gas-phase proton-transfer reaction In(OH)2F + H2O → In(OH)3 + HF by PBE0-D3(BJ)//ωB97X-D3(BJ) => ΔH_rxn at 298 K 30.4 kJ/mol
gas-phase silylation Mo((CH3)3CN)2Cl2 + Si2H6 → Mo((CH3)3CN)2(SiH3)Cl + SiH3Cl by ωB97M-V//ωB97X-D3(BJ) (remark: not checked against measurements) => ΔH_rxn at 298 K -1.7 kJ/mol, Gibbs free energy of reaction at 100 °C and 1 bar -3.3 kJ/mol, Gibbs free energy of reaction at 200 °C and 1 bar -3.5 kJ/mol, Gibbs free energy of reaction at 300 °C and 1 bar -3.6 kJ/mol, Gibbs free energy of reaction at 400 °C and 1 bar -3.5 kJ/mol
vapor-phase ligand metathesis of CoCl2 with Zn(C2H5)2 giving Co(C2H5)Cl and Zn(C2H5)Cl by r2SCAN-D4//ωB97X-D3(BJ) (remark: not checked against measurements) => ΔH_rxn at 298 K 1.5 kJ/mol
gas-phase protolysis WH2Cp2 + (CH3)3CNH2 → WH((CH3)3CNH)Cp2 + H2 by PW6B95-D3(BJ)//ωB97X-D3(BJ) (remark: the same calculation in ωB97M-V missed its lab check on transition metals' reaction enthalpies) => ΔH_rxn at 298 K 48.5 kJ/mol
gas-phase abstraction Al(CH3CH(CH3)O)(CH3)2 + H → Al(CH3CH(CH3)O)(CH2)(CH3) + H2 by r2SCAN-D4//ωB97X-D3(BJ) => ΔH_rxn at 298 K -31.4 kJ/mol
the gas-phase insertion MoI4 + SiF2 → Mo(SiF2I)I3 by r2SCAN-D4//ωB97X-D3(BJ) (remark: the same calculation in ωB97M-V missed its lab check on transition metals' reaction enthalpies) => ΔH_rxn at 298 K -130.4 kJ/mol
vapor-phase ligand metathesis of SiHF3 with SiH4 giving SiH2F2 and SiH3F by PBE0-D3(BJ)//ωB97X-D3(BJ) (remark: not checked against measurements) => ΔH_rxn at 298 K 36.5 kJ/mol
the gas-phase oxidative addition WCp2 + HF → WHCp2F by PBE0-D3(BJ)//ωB97X-D3(BJ) (remark: the same calculation in ωB97M-V missed its lab check on transition metals' reaction enthalpies; strong spin-orbit coupling is left out) => ΔH_rxn at 298 K -178.8 kJ/mol
the gas-phase protolysis Sc(CH3O)2Cl + CH3OH → Sc(CH3O)3 + HCl by PBE0-D3(BJ)//ωB97X-D3(BJ) (remark: the same calculation in ωB97M-V missed its lab check on transition metals' reaction enthalpies) => ΔH_rxn at 298 K 47.6 kJ/mol
oxidative addition CoCl2(g) + CH4(g) → CoH(CH3)Cl2(g) by PBE0-D3(BJ)//ωB97X-D3(BJ) (remark: the same calculation in ωB97M-V missed its lab check on transition metals' reaction enthalpies; spin-contaminated; a species has a lower, rearranged form) => ΔH_rxn at 298 K 214.9 kJ/mol
vapor-phase ligand metathesis of Ni(CH2CHCH2)2 with Ga(CH3)3 giving Ni(CH2CHCH2)(CH3) and Ga(CH2CHCH2)(CH3)2 by r2SCAN-D4//ωB97X-D3(BJ) (remark: not checked against measurements) => ΔH_rxn at 298 K 158.9 kJ/mol
gas-phase proton-transfer reaction Ti(OH)3Cl + H2O → Ti(OH)4 + HCl by PW6B95-D3(BJ)//ωB97X-D3(BJ) (remark: the same calculation in ωB97M-V missed its lab check on transition metals' reaction enthalpies) => ΔH_rxn at 298 K 33.9 kJ/mol
the gas-phase protolysis Zr(N(CH3)2)4 + N2H4 → Zr(N(CH3)2)3(NH2NH) + HN(CH3)2 by ωB97M-V//ωB97X-D3(BJ) (remark: this method missed its lab check on transition metals' reaction enthalpies) => ΔH_rxn at 298 K -29.2 kJ/mol, Gibbs free energy of reaction at 100 °C and 1 bar -31.9 kJ/mol, Gibbs free energy of reaction at 200 °C and 1 bar -33.5 kJ/mol, Gibbs free energy of reaction at 300 °C and 1 bar -35.1 kJ/mol, Gibbs free energy of reaction at 400 °C and 1 bar -36.9 kJ/mol
the gas-phase ligand exchange SnCl2 + Al(C2H5)3 → Sn(C2H5)Cl + Al(C2H5)2Cl by ωB97M-V//ωB97X-D3(BJ) (remark: not checked against measurements) => ΔH_rxn at 298 K -21.9 kJ/mol, Gibbs free energy of reaction at 100 °C and 1 bar -26.2 kJ/mol, Gibbs free energy of reaction at 200 °C and 1 bar -27.5 kJ/mol, Gibbs free energy of reaction at 300 °C and 1 bar -28.9 kJ/mol, Gibbs free energy of reaction at 400 °C and 1 bar -30.3 kJ/mol
the gas-phase ligand exchange HfHI3 + BH3 → HfH2I2 + BH2I by CCSD(T)//ωB97X-D3(BJ) (remark: not checked against measurements) => ΔH_rxn at 298 K 130.0 kJ/mol
gas-phase abstraction reaction of Al(CH3)2Cl with CF3 to give Al(CH2)(CH3)Cl and CHF3 by ωB97M-V//ωB97X-D3(BJ) => ΔH_rxn at 298 K -31.2 kJ/mol, Gibbs free energy of reaction at 100 °C and 1 bar -29.5 kJ/mol, Gibbs free energy of reaction at 200 °C and 1 bar -29.5 kJ/mol, Gibbs free energy of reaction at 300 °C and 1 bar -29.6 kJ/mol, Gibbs free energy of reaction at 400 °C and 1 bar -29.7 kJ/mol
gas-phase proton-transfer reaction ZrCl2I2 + HI → ZrClI3 + HCl by PW6B95-D3(BJ)//ωB97X-D3(BJ) (remark: the same calculation in ωB97M-V missed its lab check on transition metals' reaction enthalpies) => ΔH_rxn at 298 K 9.9 kJ/mol
gas-phase proton-transfer reaction SiF2(CH3)2 + HF → SiF3CH3 + CH4 by r2SCAN-D4//ωB97X-D3(BJ) => ΔH_rxn at 298 K -155.0 kJ/mol
vapor-phase ligand metathesis of AlH2(CH3) with SiH4 giving AlH3 and SiH3CH3 by PBE0-D3(BJ)//ωB97X-D3(BJ) (remark: not checked against measurements) => ΔH_rxn at 298 K 3.5 kJ/mol
the gas-phase oxidative addition Ru(chd)(CO)2 + H2S → RuH(chd)(SH)(CO)2, chd: 1,3-cyclohexadiene by ωB97M-V//ωB97X-D3(BJ) (remark: this method missed its lab check on transition metals' reaction enthalpies; a species has a lower, rearranged form; the path may end in a higher isomer of the product) => ΔH_rxn at 298 K -77.9 kJ/mol, Gibbs free energy of reaction at 100 °C and 1 bar -19.0 kJ/mol, Gibbs free energy of reaction at 200 °C and 1 bar -3.1 kJ/mol, Gibbs free energy of reaction at 300 °C and 1 bar 12.7 kJ/mol, Gibbs free energy of reaction at 400 °C and 1 bar 28.2 kJ/mol
the gas-phase ligand exchange NiCl2 + Al(C2H5)3 → Ni(C2H5)Cl + Al(C2H5)2Cl by PBE0-D3(BJ)//ωB97X-D3(BJ) (remark: not checked against measurements) => ΔH_rxn at 298 K -24.9 kJ/mol
the gas-phase protolysis Ga(CH3)F2 + HF → GaF3 + CH4 by PBE0-D3(BJ)//ωB97X-D3(BJ) => ΔH_rxn at 298 K -49.9 kJ/mol
gas-phase proton-transfer reaction TaHI4 + H2 → TaH2I3 + HI by PW6B95-D3(BJ)//ωB97X-D3(BJ) (remark: the same calculation in ωB97M-V missed its lab check on transition metals' reaction enthalpies) => ΔH_rxn at 298 K 130.0 kJ/mol
protolytic ligand substitution of Zn(C2H5)2(g) with (CH3)3CNH2(g) that produces Zn((CH3)3CNH)(C2H5)(g) and releases C2H6(g) by CCSD(T)//ωB97X-D3(BJ) => ΔH_rxn at 298 K -54.9 kJ/mol
vapor-phase ligand metathesis of ZrF4 with SiH2Cl2 giving ZrHF3 and SiHCl2F by PBE0-D3(BJ)//ωB97X-D3(BJ) (remark: not checked against measurements) => ΔH_rxn at 298 K 79.7 kJ/mol
gas-phase proton-transfer reaction Hf(CH3O)3(OH) + H2O → Hf(CH3O)2(OH)2 + CH3OH by PW6B95-D3(BJ)//ωB97X-D3(BJ) (remark: the same calculation in ωB97M-V missed its lab check on transition metals' reaction enthalpies) => ΔH_rxn at 298 K 9.5 kJ/mol
abstraction reaction CoH(PF3)4 + H → Co(PF3)4 + H2 in the gas phase by PW6B95-D3(BJ)//ωB97X-D3(BJ) (remark: the same calculation in ωB97M-V missed its lab check on transition metals' reaction enthalpies) => ΔH_rxn at 298 K -159.3 kJ/mol
gas-phase proton-transfer reaction Ni(CH2CHCH2)2 + HI → Ni(CH2CHCH2)I + CH3CHCH2 by PBE0-D3(BJ)//ωB97X-D3(BJ) (remark: the same calculation in ωB97M-V missed its lab check on transition metals' reaction enthalpies) => ΔH_rxn at 298 K -43.4 kJ/mol
gas-phase proton-transfer reaction HfHI3 + H2 → HfH2I2 + HI by CCSD(T)//ωB97X-D3(BJ) (remark: the same calculation in ωB97M-V missed its lab check on transition metals' reaction enthalpies) => ΔH_rxn at 298 K 193.2 kJ/mol
the gas-phase ligand exchange RhHCl2 + BH3 → RhH2Cl + BH2Cl by CCSD(T)//ωB97X-D3(BJ) (remark: not checked against measurements; a large T1 diagnostic) => ΔH_rxn at 298 K -76.3 kJ/mol
the gas-phase protolysis Cu(hfac)(cod) + HCl → Cu(cod)Cl + Hhfac, Hhfac: hexafluoroacetylacetone (enol), cod: 1,5-cyclooctadiene, hfac: hexafluoroacetylacetonate by PW6B95-D3(BJ)//ωB97X-D3(BJ) (remark: the same calculation in ωB97M-V missed its lab check on transition metals' reaction enthalpies) => ΔH_rxn at 298 K 20.0 kJ/mol
vapor-phase ligand metathesis of GaF3 with SnCl4 giving GaClF2 and SnCl3F by CCSD(T)//ωB97X-D3(BJ) (remark: not checked against measurements) => ΔH_rxn at 298 K -2.4 kJ/mol